Calculated properties

Formula	Case	Theory	Remark	Net Pt growth per cycle (200 °C) [atoms/nm²]	Net Si growth per cycle (200 °C) [atoms/nm²]
Pt(CH2CHCH2)2/SiH4 thermal ALD process for PtSi on Si-terminated PtSi(011) (b < a < c)	doses: 10 Pa for 2 s then 100 Pa for 10 s, with 5 s purges	a mean-field microkinetic model on optB88-vdW//rev-vdW-DF2 (worse than guessing on published processes)	this model missed its lab check; growth from the precursor alone may be false; the model has no sink for the precursor's carbon, so any that stays limits growth; saturation is unsure, as dense layers rebuild the surface; self-limited growth, with solid SiC favoured	1.9	1.9